DFT results

With MACE-MPA-0 (machine-learned potential), we obtain for FePdCu2 (space group P4mm) (+1% uniaxial strain along [100]) a volume of 13.0 Å³/atom.

With r2SCAN+D3(BJ)-ATM, we obtain for Na2YBiO4 (space group P2/m) a volume of 14.2 Å³/atom.

Calculations on Ag2CaPbCl6 (space group R3) with PBEsol yield a volume of 25.8 Å³/atom.

With HSE06+D3(BJ), we obtain for GaSbOS2 (space group P4/nmm) a volume of 17.6 Å³/atom.